Calculated properties

| Formula | Symmetry | Theory | Net magnetic moment [μB/atom] |
|---|---|---|---|
| Rb2SeF6 | Fm-3m | r²SCAN | 0.00 |
| NaLiTeO4 | P2/m | r2SCAN+rVV10 | 0.00 |